DFT results

At the r2SCAN level, SnSr2S4 (Pbam, no. 55) shows a magnetic moment of 0.00 μB per atom.
At the PBE level, HgPrCsSe3 (Cmcm, no. 63) (remark: 4f levels left out) shows a calculated band gap of 1.32 eV.